Crystal; Symmetry; Case; Theory; Result; experiment
PdCo4; I4/m; u: 4.1, double counting: fixed, bands: pbesol, kelvin: 600; PBEsol+DMFT at 600 K with U = 4.1 eV and a fixed double counting; percentage of magnetic-ion-derived states at the poorer edge of the DMFT gap Eg, reported as 0 if Eg is zero or set by a wide band 0.00 %; -
Rh3CoO6; Pna21; -; r2SCAN+U; mean atomic volume 10.8 Å3/atom; -
CuYS2; P3m1; metal: Li, role: anode; r2SCANh; "average discharge voltage to a 0.05 V cutoff vs. Li metal 0.76 V; specific capacity for lithium down to 0.05 V 495 mAh/g; ΔV/V (Li half-cell, discharged to 0.05 V) 66 %"; -
CuLaSiTe4; P-42m; nonmagnetic calculation; r2SCAN+rVV10; "D_calc 5.93 g/cc; cohesive energy per atom 4.02 eV/atom"; -
MnRu7Si8; R3; -; DFT (r2SCAN); mean atomic volume 13.0 Å3/atom; -
Mg3MnScN4; C2/m; -; DFT (r2SCAN); magnetic moment 0.40 μB/atom; -
low-cristobalite AlPO4; -; -; DFT (r2SCAN); B0 13 GPa; AlPO4 (phase not stated): bulk modulus = 36 GPa
WIn3O6; P-1; -; r2SCAN+U; calculated min. direct gap 0.36 eV; -
CrIn2Te6; P-1; -; r2SCAN+rVV10; E_f -0.30 eV/atom; -
V2TiO4; Fd-3m; -; r2SCAN+U; "shear elastic modulus 68 GPa; E 181 GPa"; -
Fe6Ca5O14(110); Cmc21; -; DFT (r2SCAN); specific surface energy 0.98 J/m^2; -
Ni2ScLi3; P3; -; DFT (r2SCAN); E_f -0.16 eV/atom; -